Sn2Se3 (P-3m1) by r2SCAN+rVV10 -> Fermi-level DOS including spin-orbit effects 0.32 per eV per atom
VNiMg14O16 (P4/mmm), temp. 300 K by r2SCAN+U -> Λ_median of heat-carrying phonons 200 nm, median v_g (heat carriers) 5.9 km s⁻¹, median τ_ph (heat carriers) 35 ps
Ga2BaSiS6 (P1), holes in the valence band by r2SCAN + SOC -> peak thermoelectric power factor per relaxation time at 300 K 20 ×10¹⁰ W/(m K² s), peak thermoelectric power factor per relaxation time at 600 K 26 ×10¹⁰ W/(m K² s), peak thermoelectric power factor per relaxation time at 900 K 28 ×10¹⁰ W/(m K² s)
CuGeSiP3 (Cm) by r2SCAN + SOC (remark: The undoped crystal's own electrons and holes change the coefficient by 10 μV/K or more up to 10²⁰ per cm³ at 300 K, up to 10²⁰ at 600 K and up to 10²⁰ at 900 K, and the second set's often at heavier doping and lower temperature too. Those values, of which some even have their sign reversed, hang on the overlap, and on giving electrons and holes the same relaxation time. r2SCAN can close a real gap. HSE06 gives these bands a gap of 0.37 eV) -> relaxation-time-normalized electrical conductivity of the undoped crystal at 300 K 6.1 ×10¹⁸ per Ω m s, relaxation-time-normalized electrical conductivity of the undoped crystal at 600 K 12 ×10¹⁸ per Ω m s, relaxation-time-normalized electrical conductivity of the undoped crystal at 900 K 18 ×10¹⁸ per Ω m s
SrCa2Bi2 (P-3m1) by r2SCAN+rVV10 -> rms vibrational amplitude of strontium along a single axis at T = 298 K 0.123 Å, rms vibrational amplitude of calcium along a single axis at T = 298 K 0.122 Å, rms vibrational amplitude of bismuth along a single axis at T = 298 K 0.114 Å
ordered CuGaSe1.5S0.5 (C2), electron transport by r2SCAN + SOC (remark: The undoped crystal's own electrons and holes change the coefficient by 10 μV/K or more up to 10¹⁸ per cm³ at 900 K, and the second set's often at heavier doping and lower temperature too. Those values hang on the gap, and on giving electrons and holes the same relaxation time. r2SCAN usually makes a gap too narrow. HSE06 gives these bands a gap of 1.51 eV) -> 300 K Seebeck coefficient when doped to 1e+18 carriers per cubic centimeter -214 uV/K, 300 K Seebeck coefficient when doped to 1e+19 carriers per cubic centimeter -74 uV/K, 300 K Seebeck coefficient when doped to 1e+20 carriers per cubic centimeter -23 uV/K
ZnPdSc (Cmcm) by r2SCAN -> nearest-neighbour spacing d(Zn–Zn) 2.63 Å, closest Pd–Zn contact distance 2.65 Å, closest Sc–Pd contact distance 2.77 Å
Cu3Ti-type SnCu3 by r2SCAN -> average on-site harmonic force constant for copper 74 N/m, average on-site harmonic force constant for tin 131 N/m
ordered Cd0.5Zn0.5Te (Cm) by r2SCAN+rVV10 -> closest Zn–Te contact distance 2.63 Å, closest Cd–Te contact distance 2.79 Å
CaAl2As2O7 (R32) by r2SCAN -> average on-site harmonic force constant for calcium 92 N/m, average on-site harmonic force constant for aluminum 468 N/m, average on-site harmonic force constant for arsenic 417 N/m, average on-site harmonic force constant for oxygen 264 N/m
CsGa3Se2O6F6 (P6_3mc), temp. 600 K by r2SCAN -> κ_lat 1.3 W/(m·K), isotopically pure lattice thermal conductivity 1.3 W/(m·K), κ_L at 100 nm grain size 1.2 W/(m·K), lattice heat diffusivity 0.51 mm²/s, volumetric specific heat at constant volume 2.59 MJ/(m³ K), anharmonic linewidth/frequency (heat-capacity-weighted, %) 5.7
Zr5Sn3 (P63/mcm) by r2SCAN -> average on-site harmonic force constant for zirconium 142 N/m, average on-site harmonic force constant for tin 158 N/m